Calculated properties

- AlH₂(acac)* → AlH₂* + acac* on the Al-terminated NiAl(100) surface, acac: acetylacetonate: rev-vdW-DF2 (remark: this method missed its lab check; a bond is so stretched that an adsorbate may be little more than its pieces) activation energy (E_a) relative to the adsorbed reactant state 0.91 eV
- 4H-SiC [P63mc], Cl on C's site next to vanadium (V, which isn't a vacancy) on Si's site, 4H polytype, charge -1, spin 3/2, on the hexagonal site of C and the hexagonal site of Si, about Cs symmetry, nucleus: Si with 4 C at 1.85 to 1.90 Å, 2.78 Å from the atom with the most spin, mean of 2 alike: r2SCAN on HSE06 geometries net spin within the atom's Voronoi cell 0.069 electrons
- HfC [#225], vacancy-mediated migration of Cr, replacing hafnium, with a hafnium-site vacancy as its partner: PBEsol on r2SCAN geometries (remark: not checked against measurements; a lower path may be missing; activation energies built on it missed their lab check) migration barrier in all three dimensions 4.96 eV, highest transition-state energy among the impurity hops, referenced to the ground-state impurity–vacancy complex 4.80 eV
- monoclinic ZrO₂, substitutional Se on the O site, O site type: 3 × Zr at mean 2.09 Å, spin polarization 1 μB at q = +1 and 0 μB at q = 0: DFT-HSE06 (remark: it has rearranged away from the named sites; one charge is never the lowest (negative U)) mass-weighted displacement ΔQ between charge states +1 and 0 3.10 amu^½ Å, largest single-atom relaxation between charge states +1 and 0 0.27 Å
- amorphous ternary oxide containing gallium and zinc in a mole ratio of 2 to 1, Zn atom (bonded to 4 O; 3.24 Å from the defect) at interstitial H (charge -1; as a hydroxyl; nearest metals Ga at 2.5 Å, Zn at 2.5 Å, Ga at 2.5 Å, Ga at 2.7 Å and Ga at 2.8 Å): DFT-r2SCAN (remark: not checked against measurements; a learned potential made the glass; metals trap two of the electrons; without the cell's charged background, about 0.2 eV higher per unit of positive charge; with the core hole its sign may differ) initial-state contribution to the Zn 1s binding energy shift from the average over Zn atoms in the defect-free film -0.54 eV, defect-induced initial-state shift in the Zn 1s binding energy of the same atom 0.08 eV
- atomic H on the Mo(100) surface, the most weakly bound atom of an adsorbed layer of 15.1 H atoms/nm² (12 per cell), with the others left on the surface, most stable site: rev-vdW-DF2 H height above the topmost atoms of the clean surface 1.09 Å, shortest H–Mo distance 1.87 Å, distance from the H atom to its nearest H neighbor 2.24 Å, d(H–H) to the nearest other atom of the adlayer 2.24 Å, Bader effective charge of H -0.36 e
- aqueous cleavage of the Ge-O bond of Ge(GeH3)3-OH (a cluster model of germanium) by F⁻, 3 additional explicit water molecules, 1 M etchant, associative mechanism: LC-ωPBE-D3(BJ)/SMD//B3LYP-D4 (remark: this method missed its lab check; rough, as its top isn't a saddle) per-bond log10 TST rate (rate in s⁻¹) for 1 M etchant at T = 25 °C -1.8
- amorphous ternary oxide containing indium and zinc in a mole ratio of 5 to 1, O atom (bonded to 3 In; 3.59 Å from the defect) at interstitial H (charge -1; as a hydroxyl; nearest metals In at 2.4 Å, In at 2.7 Å, In at 2.8 Å, In at 2.8 Å and Zn at 3.2 Å): LAK on r2SCAN geometries (remark: such values missed their lab check; a learned potential made the glass; it may ionize in a larger cell; metals trap two of the electrons, and in HSE06 such forms are almost never as stable as charge +1; includes a lasting rearrangement of the glass) electric quadrupole coupling constant C_Q of the O-17 nucleus 4.47 MHz
- the reaction SiClF3* → SiClF2* + F* on Si-terminated Mo5Si3(110): RPBE//rev-vdW-DF2 (remark: DFT didn't follow the whole path) transition-state energy relative to the gas-phase reactant 1.20 eV
- baddeleyite-type HfO₂, substitutional La on the Hf site complexed with substitutional C on the O site, O site, CN = 4 (Hf), d_avg = 2.20 Å, M = 0 μB (q = -1), 1 μB (q = -2), metastable at q = -2: DFT-r2SCAN mass-weighted displacement ΔQ between charge states -1 and -2 5.69 amu^½ Å, largest single-atom relaxation between charge states -1 and -2 0.53 Å
- an O vacancy with added N near the interface of monoclinic HfO2(001) on amorphous SiO2, 2.5 Å into the monoclinic HfO2 from interface 1: DFT-HSE06 (remark: one site in one model) total spin moment in charge state +5 0.00 μB, length of the shortest bond formed by the N atom, with O, charge state +5 1.229 Å, IAO charge of the N atom, charge state +5 0.34 e
- amorphous Zr2Al2O7, reaction Zr-O + HBr → Zr-Br + H-O of one molecule with one Zr-O bond, at one 2.17 Å bond picked as typical, with the attacked Zr bonded to 8 O, and the leaving O to 1 Al and 2 Zr at angles of 97° and 112° to the bond: rev-vdW-DF2 on r2SCAN+rVV10 geometries (remark: the same calculation in r2SCAN+rVV10 missed its lab check on reaction energies; a learned potential made the glass; other bonds change too; the search is unsure in glasses with a metal; the molecule splits at another bond first; the attacked bond doesn't fully break) overall reaction energy from the free gas molecule and guest-free glass to the product (negative if downhill) 2.38 eV